Computed values

[rev-vdW-DF2] cyclo[C(CHCH)CHCHCHCH] adsorbed on Co(0001): Bader charge on the adsorbate (net) = -0.92 e, adsorption-induced work function shift Δφ for a surface area of 0.85 nm² per adsorbate = -1.07 eV, highest harmonic wavenumber of the adsorbate = 3085 1/cm
[HSE06] substitutional N at the O site in a-InGaZnO with In:Ga:Zn = 10:1:1, O site, d(O–In) = 2.11, 2.18, 2.20, 2.44 Å in the pristine structure (remark: a learned potential made the glass; not checked against measurements, and a related check on crystals missed; one site in one model): ΔE_rxn of O vacancy filling (½N2 reference, charge 0 → -1, EF = EC, negative when favored) = 1.04 eV, ΔE_rxn of O vacancy filling (½N2 reference, charge +2 → -1, EF = EC, negative when favored) = 1.65 eV
[r2SCAN] amorphous gallium zinc oxide (1:1 Ga:Zn) with one O replaced by N, at an O site with original bond lengths of 1.83 and 1.88 Å (Ga–O) and 1.99 Å (Zn–O) (remark: a learned potential made the glass; not checked against measurements, and a related check on crystals missed; the RPA puts such levels lower in energy; one site in one model): charge-state transition level (+/-) under the CBM = 1.03 eV
[LAK ΔSCF on r²SCAN geometries] a-InGaZnO (In:Ga:Zn = 4:1:1), In atom (neighbours O at 2.16, 2.20, 2.20, 2.31 and 2.44 Å; H at 1.86 Å; nearest metal In at 3.09 Å; 1.86 Å from the defect) at interstitial H (charge -1; as H on metal; nearest metals In at 1.9 Å, In at 2.2 Å, In at 2.5 Å, In at 2.6 Å and Zn at 3.2 Å) (remark: not checked against measurements; a learned potential made the glass; usually not the lowest form at this charge; includes a lasting rearrangement of the glass; without the cell's charged background, about 0.2 eV higher per unit of positive charge): In 3d core-level binding energy shift relative to the In average in the defect-free film = 0.16 eV